Simulation summary

Calculations on elpasolite K₂NaAlH₆ with hybrid DFT (HSE06) yield a calculated band gap of 3.49 eV. Calculations on CaFe₂SiN₄ (Pmn2₁, #31) with DFT (r2SCAN) yield a maximum local magnetic moment of 3.34 μ_B, a saturation magnetisation μ_0M_s of 0.00 T and an E(lowest non-FM order) − E(FM) of -511.7 meV per magnetic atom. With r²SCAN+rVV10, we obtain for magnesium palladium fluoride (MgPdF₆) (P2₁/c, #14) a bulk elastic modulus of 34 GPa. Calculations on TiNiSi (P-62m) with DFT (r2SCAN) (remark: the magnetic order is undecided) yield a maximum local magnetic moment of 0.07 μ_B, a saturation magnetisation μ_0M_s of 0.05 T, an abs(P(EF)) of 19 % and an E(lowest non-FM order) − E(FM) of 1 meV per magnetic atom. With DFT-PBE, we obtain for Zr₃V₂Ir₁₅ intermetallic (P4/mmm, #123) a magnetic moment of 0.00 μ_B/atom. Calculations on BeZrO₂S (C222₁, #20) with DFT-PBE yield a magnetic moment of 0.00 μ_B/atom. Calculations on double perovskite Ca2FeOsO6 (P21/c) (transition: Curie) with PBE force theorem, mean field yield a Curie temperature TC in the mean-field approximation (force theorem) of 815 K. Calculations on La2V2O3Se2 (I4/mmm) with DFT (r2SCAN) yield an E_form of -2.63 eV/atom. Calculations on LiCl (F-43m) with DFT-PBE yield a magnetic moment of 0.00 μ_B/atom. Calculations on Ge₃N₄ (P-43m, #215) with DFT (r2SCAN) yield a volume of 11.7 Å³ per atom. Calculations on cobalt vanadium sulfide (Co₈VS₈) (Fm-3m, #225) with DFT-PBEsol yield an E_form of -0.57 eV/atom. Calculations on sodium iron oxide (NaFe₂O₄) (P-1, #2) with DFT (r2SCAN) yield a calculated band gap of 0.78 eV. Calculations on CuAu-type CuInTe₂ with DFT (r2SCAN) yield a ρ_calc of 5.93 g cm⁻³, a formation energy ΔEcp relative to the most competing phases of -40 meV atom⁻¹ and a cohesive energy Ec of 3.07 eV/atom. In the lab, CuInTe2 (I-42d) shows a cohesive energy of 2.78 eV per atom (mass spectrometry). In the lab, CuInTe2 (chalcopyrite, I-42d) shows a density of 6.1 g/cm³. With the learned potential PET-MAD, at its own relaxed structure and not DFT's, we obtain for calcium yttrium arsenide (Ca₃Y₄As₃) (P6₃mc, #186) a volume after relaxation with a machine learning potential of 27.83 Å³ per atom, an E_f (MLIP energies, MLIP-relaxed geometries) of -1.011 eV/atom and a ΔE_MLIP vs. competing phases (all phases MLIP-relaxed) of 87 meV atom⁻¹. Calculations on CuMgMn₃Ti₃O₁₂ (P1, #1) with DFT (r2SCAN) (remark: the magnetic order is undecided) yield a magnetic moment of 0.30 μ_B/atom. Calculations on PtGaAl intermetallic (Cmce, #64) with DFT (r2SCAN) yield a volume of 16.8 Å³ per atom. Calculations on a (1 1 1)-oriented surface of cubic Laves phase ThOs₂ with DFT (r2SCAN) yield a work function Φ of 2.90 eV. Calculations on NiTi5N3 (P4/mmm) with DFT (r2SCAN) yield a volume of 11.3 Å³ per atom. With r²SCAN+U, we obtain for potassium manganese fluoride (KMnF₆) (C2/m, #12) a maximum local magnetic moment of 1.89 μ_B, a saturation magnetisation μ_0M_s of 0.21 T and an E(lowest non-FM order) − E(FM) of 8 meV per magnetic atom. With hybrid DFT (HSE06), we obtain for potassium silver copper oxide (K₂AgCuO₄) (Amm2, #38) a calculated band gap of 2.75 eV. With DFT (r2SCAN), we obtain for Hf₂Ag intermetallic (I4/mmm, #139) a bulk elastic modulus of 121 GPa. Calculations on potassium manganese telluride (K₂MnTe₂) (Ibam, #72) with r²SCAN+rVV10 yield a ρ_calc of 3.64 g cm⁻³, a formation energy ΔEcp relative to the most competing phases of -37 meV atom⁻¹ and a cohesive energy Ec of 3.14 eV/atom. With r²SCAN+rVV10, we obtain for Sc₂CF₂ (P2₁/m, #11) a volume of 12.2 Å³ per atom. With hybrid DFT (HSE06), we obtain for sodium barium oxide (Na₂BaO₂) (I-42d, #122) a calculated band gap of 3.32 eV. With r²SCAN+rVV10, we obtain for CdTeO4 (I41md) an E_form of -1.11 eV/atom. Calculations on Zr₆FeIn₂ intermetallic (P-62m, #189) with DFT-PBE yield a volume of 21.6 Å³ per atom. Calculations on sodium calcium osmium phosphide (NaCaOs₄P₄) (P4/mmm, #123) with r²SCAN+rVV10 yield a magnetic moment of 0.00 μ_B/atom. Calculations on RbFe(S₂O₃)₂ (C2/m, #12) with r²SCAN+U yield a volume of 17.7 Å³ per atom. With r²SCAN+U, we obtain for potassium strontium cobalt oxide (K₂Sr₂Co₂O₇) (P-31m, #162) an E_form of -1.81 eV/atom. With DFT (r2SCAN), we obtain for BaSrSn intermetallic (P4/nmm, #129) a calculated band gap of 0.30 eV. Calculations on Ruddlesden-Popper Sr₃Fe₂O₆ (element: F) with the filling of voids (a learned potential's choice of filling) yield an incorporated F content x (atoms/f.u.) of 1. Calculations on lanthanum aluminum molybdenum oxide (La₂AlMoO₆) (R-3, #148) with DFT (r2SCAN) yield a calculated band gap of 1.69 eV.